DFT results

LaGa2Si2 in P-3m1 by WC -> atomic volume 21.4 Å^3/atom
Mn6CoPtNi4 in Amm2, #38 by DFT (PBEsol) -> atomic volume 12.2 Å^3/atom
CsCN5O2 in Cc, #9 by r2SCAN meta-GGA -> atomic volume 16.7 Å^3/atom
Rh2O3(III)-type indium sesquioxide by r2SCAN meta-GGA -> unit cell dimension a 5.515 Å, unit cell dimension b 5.700 Å, unit-cell edge length c 15.95 Å, density 7.356 g/cc, ⟨dNN⟩ 2.128 Å; vs experiment: In2O3 (D5_3, Ia-3): density = 7.179 g/cm³